DFT results

hexagonal C40 titanium disilicide, dilute As impurity | r2SCAN meta-GGA | heat of solution of As on Si's site: -0.30 eV | heat of solution of As on Si's site at saturation: 0.23 eV | change of volume by one atom of As on Si's site: 2.1 Å³ | binding energy of As on Si's site with a vacancy: 0.26 eV